{"formula": "CoSe", "sg": "R3̄m", "case": "2D sheet, 1L nanosheet", "xc": "r2SCAN+rVV10", "cleavage energy Ecl [J/m^2]": 0.38}
{"formula": "Hf₂NbCN₂", "sg": "I4mm", "xc": "optB88-vdW", "N(E) within ~0.4 eV of EF [states/eV per atom]": 0.322}
{"formula": "V₇Ru", "sg": "Im3̄m", "case": "neutral vanadium-on-Ru antisite, 32-atom simulation cell", "xc": "optB88-vdW", "N(E) within ~0.4 eV of EF [states/eV per atom]": 1.395}
{"formula": "Sr₈PtBi₅", "sg": "I4̄", "xc": "r²SCAN", "unit-cell parameter a [Å]": 10.01, "c-axis length [Å]": 10.11}